Relaxed structures from a DFT study of an ordered monolayer of the carboxylic acid C7H5F9O2 (R-COOH → RCOO* + ½ H2, R = 1H,1H,2H,2H-perfluorohexyl) on bare Ag(111)

They can include metastable forms, forms that only their symmetry keeps from distorting, and reference structures, such as a clean host or a free molecule. Many lattices were held, and may come from another functional. Learned potentials proposed many of the starting structures, and made any amorphous part.

A slab (16 Ag, 7 C, 9 F, 4 H and 2 O atoms), relaxed in rev-vdW-DF2 with the first 8 atoms held:
38
Lattice="2.8826 4.9927 0 -2.8826 4.9927 0 0 0 36" pbc="T T F"
Ag 0 1.664 1
Ag -1.441 4.161 1
Ag 1.441 4.161 1
Ag 0 6.657 1
Ag 0 3.329 3.354
Ag -1.441 5.825 3.354
Ag 1.441 5.825 3.354
Ag 0 8.321 3.354
Ag -1.434 2.49 5.675
Ag 1.437 2.505 5.703
Ag 0.008 4.982 5.685
Ag 2.871 5.002 5.723
Ag -1.464 4.164 7.976
Ag 0.002 6.636 7.988
Ag 0.035 1.658 8.078
Ag 1.468 4.155 8.08
O -0.79 2.799 9.945
O 0.941 4.226 10.311
C -0.169 3.706 10.628
H -1.966 4.228 11.634
H -0.457 6.306 11.701
C -0.891 4.168 11.879
C -0.371 5.492 12.443
H -0.788 3.362 12.626
H 0.688 5.41 12.725
F 0.373 1.088 13.316
F -0.971 8.223 13.585
C -1.18 5.867 13.667
C -0.689 7.151 14.403
F 0.669 7.075 14.546
F -1.169 4.828 14.572
F 0.216 2.484 15.687
F 1.803 4.821 15.77
C -1.309 7.415 15.814
C 2.034 3.731 16.533
F -0.983 6.385 16.65
F 0.464 8.664 16.84
F 1.328 3.856 17.682

A slab (16 Ag, 7 C, 9 F, 4 H and 2 O atoms), relaxed in rev-vdW-DF2 with the first 8 atoms held:
38
Lattice="-5.7651 0 0 0 -4.9927 0 0 0 36" pbc="T T F"
Ag -2.882 -3.328 1
Ag 0 -3.328 1
Ag -4.324 -0.832 1
Ag -1.441 -0.832 1
Ag -4.324 -4.161 3.354
Ag -1.441 -4.161 3.354
Ag -2.883 -1.664 3.354
Ag 0 -1.664 3.354
Ag -2.879 -4.967 5.717
Ag -0.006 -4.975 5.699
Ag -4.335 -2.506 5.744
Ag -1.45 -2.479 5.733
Ag -4.315 -0.819 8.013
Ag -1.437 -0.834 8.031
Ag -2.912 -3.292 8.1
Ag -0.009 -3.305 8.091
O -0.709 -4.569 9.997
O -2.692 -3.517 10.351
C -1.71 -4.221 10.733
H -5.628 -0.859 12.027
H -2.403 -0.657 12.115
C -1.747 -4.759 12.152
C -0.37 -0.149 12.7
H -5.492 -4.252 12.794
H -2.249 -4.023 12.796
F -4.326 -2.124 13.983
F -1.243 -1.969 13.954
C -0.515 -0.789 14.063
C -4.926 -1.147 14.748
F -4.125 -0.036 14.716
F -1.219 -4.956 14.908
F -2.991 -2.968 16.198
C -5.008 -1.644 16.228
F -0.046 -2.746 16.271
C -3.651 -2.027 16.905
F -2.862 -0.94 17.04
F -5.556 -0.66 16.999
F -3.918 -2.522 18.136

A slab (16 Ag, 7 C, 9 F, 4 H and 2 O atoms), relaxed in rev-vdW-DF2 with the first 8 atoms held:
38
Lattice="2.8826 4.9927 0 -2.8826 4.9927 0 0 0 36" pbc="T T F"
Ag 0 1.664 1
Ag -1.441 4.161 1
Ag 1.441 4.161 1
Ag 0 6.657 1
Ag 0 3.329 3.354
Ag -1.441 5.825 3.354
Ag 1.441 5.825 3.354
Ag 0 8.321 3.354
Ag -1.439 2.502 5.688
Ag 1.44 2.502 5.7
Ag -0.006 4.984 5.683
Ag -0.004 9.974 5.71
Ag 0.009 1.649 8.004
Ag -0.007 6.669 7.98
Ag -1.463 4.125 8.063
Ag 1.415 4.12 8.063
O 0.816 5.395 9.938
O -1.254 4.533 10.31
C -0.257 5.238 10.644
H 0.533 1.711 11.81
H 0.221 6.971 11.776
C -0.279 6.004 11.952
C -1.683 6.199 12.531
H 0.357 5.447 12.662
H -2.142 5.231 12.784
F 1.757 3.324 13.469
F -0.873 3.023 13.739
C -1.596 7.047 13.783
C -0.066 2.24 14.537
F 2.224 6.007 14.664
F -0.692 6.492 14.664
F 0.621 4.107 15.845
C 0.02 2.887 15.958
F -2.187 3.855 15.964
C -1.339 3.103 16.699
F 0.775 2.09 16.77
F 0.958 6.913 16.982
F -1.091 3.75 17.861

A slab (20 Ag, 7 C, 9 F, 4 H and 2 O atoms), relaxed in rev-vdW-DF2 with the first 10 atoms held:
42
Lattice="-7.2064 2.4964 0 0 -4.9927 0 0 0 36" pbc="T T F"
Ag -2.882 -3.328 1
Ag 0 -3.328 1
Ag -4.324 -0.832 1
Ag -1.441 -0.832 1
Ag -5.765 1.664 1
Ag -1.441 -4.161 3.354
Ag -5.765 -1.664 3.354
Ag -2.883 -1.664 3.354
Ag 0 -1.664 3.354
Ag -4.324 0.832 3.354
Ag -4.32 -2.53 5.72
Ag -1.459 -2.512 5.744
Ag -5.767 -0.03 5.69
Ag -2.878 -0.024 5.726
Ag -0.014 -0.035 5.694
Ag -7.165 -0.865 8.005
Ag -2.936 -3.365 8.096
Ag -4.349 -0.875 8.064
Ag -1.467 -0.876 8.112
Ag -5.774 1.608 8.052
O -0.715 0.153 10.065
O -2.395 -3.323 10.284
C -1.289 -3.836 10.633
H -0.115 -2.214 11.23
C -0.529 -3.11 11.734
H -6.118 -2.071 11.651
F -4.917 0.186 11.975
C -6.617 -1.426 12.391
H -1.255 -2.732 12.465
F -3.954 -2.245 13.021
C -5.568 -0.511 12.983
H -7.012 -2.076 13.186
F -2.549 0.033 13.33
C -4.489 -1.265 13.817
F -6.151 0.437 13.808
C -3.306 -0.42 14.38
F -1.81 -2.273 14.771
F -5.127 -1.854 14.88
F -3.797 0.647 15.073
C -2.328 -1.164 15.349
F -1.306 -0.325 15.647
F -2.944 -1.515 16.496

A slab (20 Ag, 7 C, 9 F, 4 H and 2 O atoms), relaxed in rev-vdW-DF2 with the first 10 atoms held:
42
Lattice="-7.2064 2.4964 0 0 -4.9927 0 0 0 36" pbc="T T F"
Ag -2.882 -3.328 1
Ag 0 -3.328 1
Ag -4.324 -0.832 1
Ag -1.441 -0.832 1
Ag -5.765 1.664 1
Ag -1.441 -4.161 3.354
Ag -5.765 -1.664 3.354
Ag -2.883 -1.664 3.354
Ag 0 -1.664 3.354
Ag -4.324 0.832 3.354
Ag -4.334 -2.525 5.684
Ag -1.434 -2.523 5.718
Ag -5.779 -0.035 5.711
Ag -2.871 -0.041 5.714
Ag -0.016 -0.03 5.751
Ag -2.927 -3.383 7.997
Ag -7.164 -0.859 8.092
Ag -4.327 -0.867 8.053
Ag -1.418 -0.864 8.122
Ag -5.744 1.628 8.072
O -2.18 -1.908 10.066
O -0.51 -3.437 10.278
C -1.616 -2.923 10.625
H -2.812 0.451 11.185
H -3.995 -2.189 11.636
C -2.391 -3.66 11.708
F -5.216 0.55 11.939
H -1.674 -4.06 12.435
C -3.504 -2.846 12.371
F -6.167 -2.014 12.992
C -4.562 1.236 12.953
H -3.105 -2.207 13.173
F -0.375 -1.793 13.296
C -5.638 -2.998 13.788
F -3.989 0.279 13.774
C -6.826 1.155 14.348
F -1.121 -4.483 14.727
F -4.998 -2.414 14.852
F -6.342 0.087 15.044
C -0.599 -0.593 15.312
F -1.618 -1.436 15.614
F -7.193 2.264 16.457

A slab (20 Ag, 7 C, 9 F, 4 H and 2 O atoms), relaxed in rev-vdW-DF2 with the first 10 atoms held:
42
Lattice="-7.2064 2.4964 0 0 -4.9927 0 0 0 36" pbc="T T F"
Ag -2.882 -3.328 1
Ag 0 -3.328 1
Ag -4.324 -0.832 1
Ag -1.441 -0.832 1
Ag -5.765 1.664 1
Ag -1.441 -4.161 3.354
Ag -5.765 -1.664 3.354
Ag -2.883 -1.664 3.354
Ag 0 -1.664 3.354
Ag -4.324 0.832 3.354
Ag -4.342 -2.523 5.693
Ag -1.439 -2.525 5.74
Ag -5.79 -0.027 5.726
Ag -2.882 -0.039 5.699
Ag -0.017 -0.025 5.716
Ag -2.924 -3.365 8.046
Ag -4.342 -0.858 8.041
Ag -0.035 -3.366 8.113
Ag -1.5 -0.87 8.071
Ag -5.757 1.616 8.056
O -6.516 -2.11 10.06
O -1.181 -0.88 10.302
C -0.114 -0.358 10.741
H -5.338 0.456 11.599
H -4.777 -2.882 11.965
C -6.932 1.842 12.178
C -5.487 1.325 12.264
H -0.435 -1.386 12.585
H -7.024 -2.218 12.759
F -3.481 -0.693 13.145
F -2.873 -3.567 13.397
C -5.175 0.88 13.678
C -3.692 0.442 13.892
F -5.976 -0.197 14.022
F -5.453 1.889 14.575
F -1.574 -1.497 14.915
F -0.919 -4.403 15.149
C -3.27 0.157 15.372
C -1.802 -0.34 15.577
F -4.1 -0.791 15.893
F -3.391 -3.687 16.101
F -1.6 -0.555 16.895

A slab (24 Ag, 7 C, 9 F, 4 H and 2 O atoms), relaxed in rev-vdW-DF2 with the first 12 atoms held:
46
Lattice="-8.6477 0 0 0 -4.9927 0 0 0 36" pbc="T T F"
Ag -5.765 -3.328 1
Ag -2.882 -3.328 1
Ag 0 -3.328 1
Ag -7.206 -0.832 1
Ag -4.324 -0.832 1
Ag -1.441 -0.832 1
Ag -7.206 -4.161 3.354
Ag -4.324 -4.161 3.354
Ag -1.441 -4.161 3.354
Ag -5.765 -1.664 3.354
Ag -2.883 -1.664 3.354
Ag 0 -1.664 3.354
Ag -5.776 -4.977 5.738
Ag -7.197 -2.502 5.742
Ag -4.334 -2.501 5.728
Ag -1.438 -2.498 5.7
Ag -8.631 -0.015 5.729
Ag -2.885 -0.002 5.705
Ag -4.272 -0.798 8.015
Ag -5.774 -3.331 8.116
Ag -2.862 -3.319 8.055
Ag -0.027 -3.343 8.07
Ag -7.27 -0.851 8.091
Ag -1.448 -0.838 8.078
O -5.887 -0.804 9.935
O -5.302 -2.956 10.36
C -5.381 -1.735 10.665
F -2.42 -3.128 11.119
F -2.066 -1.035 11.752
H -4.377 -0.262 11.819
F -0.02 -4.176 12.023
C -4.846 -1.24 12.003
F -8.203 -2.009 12.079
C -2.505 -2.264 12.199
H -5.728 -1.037 12.63
H -4.318 -3.206 12.775
C -0.036 -3.065 12.805
C -3.915 -2.185 12.759
C -1.494 -2.769 13.271
F -6.537 -3.829 13.494
F -2.005 -3.922 13.814
H -3.833 -1.84 13.803
C -7.684 -3.301 13.989
F -1.424 -1.825 14.27
F -7.374 -2.136 14.606
F -8.184 -4.16 14.901

A slab (24 Ag, 7 C, 9 F, 4 H and 2 O atoms), relaxed in rev-vdW-DF2 with the first 12 atoms held:
46
Lattice="-1.4413 7.4891 0 -5.7651 0 0 0 0 36" pbc="T T F"
Ag -5.765 1.664 1
Ag -2.882 1.664 1
Ag -4.324 4.161 1
Ag -1.441 4.161 1
Ag -5.765 6.657 1
Ag -2.882 6.657 1
Ag -4.324 0.832 3.354
Ag -1.441 0.832 3.354
Ag -5.765 3.329 3.354
Ag -2.883 3.329 3.354
Ag -4.324 5.825 3.354
Ag -1.441 5.825 3.354
Ag -2.848 0.029 5.734
Ag -4.297 2.527 5.688
Ag -1.412 2.532 5.702
Ag -5.75 5.044 5.708
Ag -2.859 5.042 5.711
Ag -5.729 0.024 5.758
Ag -4.319 4.15 7.976
Ag -1.43 4.186 8.038
Ag -5.733 1.714 8.08
Ag -2.848 1.725 8.071
Ag -5.704 6.736 8.13
Ag -2.824 6.738 8.095
O -5.177 5.517 10.042
O -2.944 5.935 10.217
C -4.013 5.345 10.562
H -2.114 3.416 10.811
H -4.663 3.497 11.377
F -0.735 1.379 11.596
C -3.935 4.277 11.645
C -2.532 3.679 11.799
F -3.448 1.501 11.997
H -1.835 4.387 12.267
C -2.607 2.412 12.622
H -4.283 4.716 12.594
F -6.632 6.739 12.653
C -1.24 1.696 12.835
F -3.598 6.999 13.167
F -6.15 2.585 13.436
C -1.268 0.399 13.708
F -3.14 2.679 13.867
C -7.117 7.126 13.854
F -4.76 0.397 14.486
F -1.573 6.01 14.598
F -1.677 0.718 14.969
